First-principles data

RhCu2 (I4/mmm, #139) | PBEsol | density: 10.43 g/cm³ | mean distance to the nearest neighbour: 2.538 Å | lattice constant a: 2.614 Å | lattice constant c: 10.71 Å | mean distance from the Rh site to its 12 nearest neighbours: 2.606 Å
NbW2Mo (Pm, #6) | PBEsol | density: 14.45 g/cm³ | mean distance to the nearest neighbour: 2.739 Å
W3Pt2Al4 (C222) | PBEsol | density: 12.85 g/cm³ | mean distance to the nearest neighbour: 2.637 Å | lattice constant a: 4.776 Å | lattice constant b: 8.352 Å | lattice constant c: 6.799 Å | mean distance from the Pt site to its 10 nearest neighbours: 2.728 Å
ZnIn2S4 (Ama2, #40) | r2SCAN | density: 4.147 g/cm³ | mean distance to the nearest neighbour: 2.401 Å | lattice constant a: 7.784 Å | lattice constant b: 7.773 Å | lattice constant c: 11.20 Å [experimental value: ZnIn2S4 ((III)a layered polytype, R3m): density 4.38 g/cm³]
B2 NiAl | PBE | density: 5.882 g/cm³ | mean distance to the nearest neighbour: 2.504 Å | lattice constant a: 2.892 Å | shortest distance from Ni to another atom: 2.504 Å [experimental value: density 5.9 g/cm³ (B2, approximate), a = 2.88 Å (CsCl type, 298 K)]
SrAl2PbO6 (I-42m) | r2SCAN | density: 6.967 g/cm³ | mean distance to the nearest neighbour: 2.001 Å | lattice constant a: 5.306 Å | lattice constant c: 7.530 Å | mean distance from the Pb site to its 4 nearest neighbours: 2.225 Å
PdFe (Pm-3m, #221) | LDA (remark: not the ground state) | density: 10.35 g/cm³ | mean distance to the nearest neighbour: 2.567 Å | lattice constant a: 2.964 Å | mean distance from the Pd site to its 8 nearest neighbours: 2.567 Å
ZrGeO4 (P4/nbm, #125) | r2SCAN | density: 6.089 g/cm³ | mean distance to the nearest neighbour: 1.857 Å | lattice constant a: 5.138 Å | lattice constant c: 4.707 Å | mean distance from the Zr site to its 6 nearest neighbours: 2.211 Å